Calculated properties

amorphous HfO2 on amorphous SiO2, Ti on Hf's site (charge 0; 0.4 Å into the amorphous HfO2 from the interface; nearest its centre are Ti at 0.0 Å, O at 1.8 Å and O at 1.9 Å) in a stack by PBEsol on HSE06 geometries (remark: atoms' shifts narrowly missed their lab check; one small model of the interface) -> initial-state Hf 4f binding-energy shift caused by the defect (one atom 3.0 Å from the defect's centre) -0.01 eV, initial-state O 1s binding-energy shift caused by the defect (one atom 3.0 Å from the defect's centre) -0.91 eV, initial-state Hf 4f binding-energy shift caused by the defect (one atom 3.1 Å from the defect's centre) 0.06 eV, initial-state Si 2p binding-energy shift caused by the defect (one atom 3.1 Å from the defect's centre) -0.21 eV, initial-state O 1s binding-energy shift caused by the defect (one atom 3.4 Å from the defect's centre) 0.45 eV, initial-state Si 2p binding-energy shift caused by the defect (mean over 2 atoms 3.4 Å from the defect's centre) -0.10 eV